Computed values

When Mg2V3O8 (magnesium vanadium oxide) (space group #12) (+3% biaxial strain in the (001) plane, other dimensions held) is calculated with DFT-HSE06, the highest spin moment of any atom is 0.997 μ_B, the energy relative to the unstrained structure is 17.82 meV per atom and the mean biaxial stress (tension positive) is 8.954 GPa.
We ran BEEF-vdW on CrPd6Zn intermetallic (space group #123) (spins parallel) and found that its highest spin moment of any atom is 2.560 μ_B.
We ran DFT-HSE06 on KRuO3 (space group P21/c) (-0.5% biaxial strain in the (001) plane) and found that its highest spin moment of any atom is 0.495 μ_B.
We ran PBEsol+SOC on Cu2MnCl4 (space group I-4) and found that its highest spin moment of any atom is 4.310 μ_B and its largest magnitude of the atomic orbital moment μL is 0.004 μ_B.